Calculated properties

According to r2SCAN+rVV10 with HSE06 band edges, Mo₃Si(110) on top of rhombohedral GeTe(11-20) (remark: this method failed a lab check: a barrier's change between two metals on one substrate) has a p-type Schottky barrier height of -0.13 eV.

At the r2SCAN+rVV10 with HSE06 band edges level, Fd-3m LaPt2(111) on P-3m1 BaMg2Bi2(0001) (remark: this method failed a lab check: a barrier's change between two metals on one substrate) shows a p-type Schottky barrier height of -0.07 eV.